Simulation summary

r²SCAN run on rutile GeO2, point defect Se_O (remark: this charge state isn't settled) finished: Bader charge of the Se atom in charge state +4 = 1.08 e, Bader charge of the Se atom in charge state +1 = -0.26 e, Bader charge of the Se atom in charge state 0 = -0.57 e